[r²SCAN] Nb5Sr4O15 (C2/m): formation energy per atom = -3.12 eV/atom